Simulation summary

Task: estimate the LAK on r²SCAN geometries result for a Ga atom (bonded to 4 O; 2.61 Å from the defect) at an O vacancy (charge +2; the missing O was bonded to 1 In and 2 Ga; nearest metals In at 2.1 Å, Ga at 2.6 Å, Ga at 2.6 Å, In at 3.3 Å and Zn at 3.4 Å) in InGaZnO₄ (amorphous, low density, 5.53 g/cm³) (remark: such values missed their lab check; a learned potential made the glass).
Answer: ⁷¹Ga quadrupolar coupling constant C_Q -19.5 MHz